1. LaCo2C2 [P4/mbm]: DFT (r2SCAN) mean atomic volume 15 Å³ per atom
2. ZrMo2O6 [P42/mnm]: DFT (r2SCAN) mean atomic volume 12 Å³ per atom